the lead scandium hafnium nitride Pb6Sc7Hf8N12 (space group P-31m, no. 162) was studied in r2SCAN, where its net magnetic moment equals 0.0 μB per atom.
Sr3PtO4 (space group Pmma) was studied in HSEsol, where its net magnetic moment equals 0.0 μB per atom.
the magnesium gallium nitride Mg3Ga3N5 (space group R-3m, no. 166) was studied in HSE06, where its net magnetic moment equals 0.0 μB per atom.
ordered Hf0.25Zr0.75N (space group Pm-3m, no. 221) was studied in r2SCAN, where its net magnetic moment equals 0.0 μB per atom.
the actinium palladium silicide Ac2Pd6Si (space group R-3m, no. 166) was studied in r2SCAN, where its net magnetic moment equals 0.0 μB per atom.
As1 Se2 Tl1 Zr2 (space group R3m, no. 160) was studied in r2SCAN+rVV10, where its net magnetic moment equals 0.0 μB per atom.
F2 N6 Y6 Zr1 (space group R-3m, no. 166) was studied in r2SCAN, where its net magnetic moment equals 0.0 μB per atom.
Within r2SCAN, the barium cerium zirconium nitride BaCe2ZrN4 (space group Cmmm, no. 65) (remark: the magnetic order is undecided) is found to have a net magnetic moment of 0.2 μB per atom.
Within HSE06, KNaMgGeO4 (space group I-4) is found to have a net magnetic moment of 0.0 μB per atom.
K2MgSn intermetallic (space group P63/mmc, no. 194) was studied in r2SCAN, where its net magnetic moment equals 0.0 μB per atom.
ScIn3O6 (space group R-3) was studied in r2SCANh, where its net magnetic moment equals 0.0 μB per atom.
Within PBEsol, Al1 Ga1 Mg1 O24 Si10 (space group P1, no. 1) is found to have a net magnetic moment of 0.0 μB per atom.
Within r2SCAN, the nickel cobalt telluride NiCoTe4 (space group P2/m, no. 10) is found to have a net magnetic moment of 0.0 μB per atom.
Within r2SCAN, Sn3Ta7O20 (space group C2/c) (remark: the magnetic order is undecided) is found to have a net magnetic moment of 0.0 μB per atom.
Ni2IrPt intermetallic (space group R-3m, no. 166) was studied in r2SCAN, where its net magnetic moment equals 0.0 μB per atom.
Within r2SCAN+rVV10, MgHgZn2Se4 (space group I-42m) is found to have a net magnetic moment of 0.0 μB per atom.